{"compound": "3R-InSe", "system": "cadmium on the indium site (site 1 of 2), 1 in 14", "method": "PBE+D3(BJ)", "computed HOMO-LUMO energy gap ΔE_HL [eV]": 0.000}
{"compound": "YSc₂Al₂N₅", "space_group": "#160", "system": "carbon on the nitrogen site (site 2 of 5), 20% C", "method": "rSCAN", "computed HOMO-LUMO energy gap ΔE_HL [eV]": 0.000}
{"compound": "SiSe₂", "space_group": "#14", "system": "chlorine on the selenium site (site 1 of 4), 3.12% Cl", "method": "PBE+D3(BJ)", "computed HOMO-LUMO energy gap ΔE_HL [eV]": 0.710}
{"compound": "InAl₃AsSb₃", "space_group": "#160", "system": "mercury on the indium site, 1 in 4", "method": "HSE", "computed HOMO-LUMO energy gap ΔE_HL [eV]": 0.000}
{"compound": "Cd₇S₅Te₂", "space_group": "#160", "system": "neutral sulfur vacancy defect (site 2 of 5), 42-atom cell", "method": "LDA", "computed HOMO-LUMO energy gap ΔE_HL [eV]": 0.000}
{"compound": "SnSi₄C₅", "space_group": "#160", "system": "neutral tin vacancy defect, 40-atom cell", "method": "HSE", "remark": "doubtful: the moment doesn't fit the electron count, so bands are partly filled on this k-mesh", "computed HOMO-LUMO energy gap ΔE_HL [eV]": 0.000, "net magnetic moment of the simulation cell (spin only) [μ_B]": 1.5, "largest local magnetic moment (spin contribution) [μ_B]": 0.384}
{"compound": "ZnCdAl₄O₈", "space_group": "#216", "system": "neutral cadmium-on-aluminum antisite defect, 28-atom cell", "method": "r²SCAN", "computed HOMO-LUMO energy gap ΔE_HL [eV]": 0.000}
{"compound": "NbAs₂", "space_group": "#12", "method": "LDA", "computed HOMO-LUMO energy gap ΔE_HL [eV]": 0.000}
{"compound": "ZrGeTe", "space_group": "#129", "system": "bromine on the tellurium site, 1 in 8", "method": "LDA", "computed HOMO-LUMO energy gap ΔE_HL [eV]": 0.000}
{"compound": "wurtzite InN", "space_group": "P63mc", "system": "Cd substituting for In, 25% Cd", "method": "MS2", "computed HOMO-LUMO energy gap ΔE_HL [eV]": 0.000}
{"compound": "Y₄As₃F₃", "space_group": "#10", "system": "oxygen on the fluorine site (2-fold site), 16.7% O", "method": "GGA-PBE", "computed HOMO-LUMO energy gap ΔE_HL [eV]": 0.000}
{"compound": "HfTe₃", "system": "nanosheet", "method": "r²SCAN", "computed HOMO-LUMO energy gap ΔE_HL [eV]": 0.000}
{"compound": "W₃MoS₈", "space_group": "#187", "system": "phosphorus on the sulfur site (site 2 of 4), 1 in 24", "method": "r²SCAN", "computed HOMO-LUMO energy gap ΔE_HL [eV]": 0.000}
{"compound": "ZB GaAs", "system": "tin on the arsenic site, 1 in 16", "method": "PBE+D3", "computed HOMO-LUMO energy gap ΔE_HL [eV]": 0.000}
{"compound": "In₂Al₂Se₃Te₃", "system": "bromine on the tellurium site (next to 1 Al and 2 In) in a sheet, 1 in 6", "method": "BLYP", "computed HOMO-LUMO energy gap ΔE_HL [eV]": 0.000}
{"compound": "Sn₃Si₄Ge₇", "space_group": "#8", "system": "arsenic on the germanium site (site 5 of 7), 7.14% As", "method": "GGA-PBEsol", "computed HOMO-LUMO energy gap ΔE_HL [eV]": 0.000}